First-principles data

Formula  Case  Method  Remark  Formation energy (charge -1) [eV]
interstitial O in amorphous In-Zn oxide (In:Zn = 1:3)  at a site where it rests at charge 0 as a peroxide ion, with O bonded to Zn at 2.12 Å, In at 2.16 Å, and O bonded to Zn at 1.99 Å, Zn at 2.04 Å, Zn at 2.13 Å, Fermi level at the conduction band minimum, against ½O2  r²SCAN  a learned potential made the glass; not checked against measurements, and a related check on crystals missed; a single hole may be bound too weakly; one site in one model  -0.01